When C on O's site next to Ta on Hf's site in monoclinic HfO2 [P21/c] (charge -2, spin 1/2, on the O site with 4 Hf at a mean 2.20 Å, about C1 symmetry, nucleus: Ta with 1 C at 2.03 Å and 6 O at 2.08 to 2.28 Å, part of the defect and with the most spin) is calculated with DFT-HSE06 (remark: transition-metal guests' couplings missed their lab check; much of the isotropic part may be the PAW potential's error; the PAW potential made test molecules' isotropic parts too large; the orbital term is left out, and may be large; the isotropic part lacks core polarization; in a test radical the isotropic part was over 25% off the all-electron value), the principal ¹⁸¹Ta hyperfine value (smallest in size) is -352 MHz, the principal ¹⁸¹Ta hyperfine value (middle in size) is -385 MHz and the principal ¹⁸¹Ta hyperfine value (largest in size) is -549 MHz.